Simulation summary

CuN<sub>2</sub>Na<sub>5</sub> (space group I4/mmm) by LDA => volume 21.7 Å³/atom
Ga6AlN2As5 (space group Cm), -1.2% uniaxial strain along [010] by PET-OMAD-S (machine-learned potential) => volume 18.7 Å³/atom